Simulation summary

formula	symmetry	functional	remark	energy relative to the P42/mnm phase [meV atom⁻¹]
CSe2	Cmce	PET-OMat-S+D3(BJ) (machine-learned potential)	doubtful: it relaxed to a cell whose proportions differ from the given one's by over 8%	-11.90
wurtzite BeO	-	PET-MAD-S 1.6 (machine-learned potential)	-	-9.08
CO2 phase I	-	RPA@r2SCAN	-	-5.69
wurtzite HgTe	-	DFT (PBEsol)	-	-36.81
F2Kr	Fm-3m	optB88-vdW	doubtful: it includes the strain energy of another functional's geometry	644.1
TaS2	Pa-3	LDA (VWN)	doubtful: it includes the strain energy of another functional's geometry	263.5